Calculated properties

[r2SCAN] Nb4Cr2C3P3 (space group C2/c, no. 15): Nb 4d PDOS per atom integrated over occupied states = 4.1, Cr 3d PDOS per atom integrated over occupied states = 5.0, mean energy of the filled chromium 3d states measured from the Fermi level = -2.74 eV, C 2p PDOS per atom integrated over occupied states = 3.2, mean energy of the filled carbon 2p states measured from the Fermi level = -4.47 eV, P 3p PDOS per atom integrated over occupied states = 3.6
[r2SCAN+rVV10] Ba3P3I2 (space group Pnma, no. 62): minimum P–P interatomic distance = 2.14 Å, shortest Ba–P distance = 3.14 Å, shortest Ba–I distance = 3.47 Å